Computed values

Na2LiSbO4 [P-6m2], (11-20) slab, slab thickness = 3.6 Å by MACE-MPA-0 (machine-learned potential) → surface energy 0.23 J/m²
LaCu2In [Fm-3m], (110) slab, slab thickness = 9.6 Å by r²SCAN → surface energy 1.00 J/m²
ZrTiN2 [P4/mmm], (110) surface, 4.4 Å film by PET-OMat-S (machine-learned potential) → surface energy 1.13 J/m²
wurtzite AlN [P63mc], (10-10) surface, 16.2 Å film by RPBE (remark: doubtful: it includes the strain energy of another functional's geometry) → surface energy 2.03 J/m²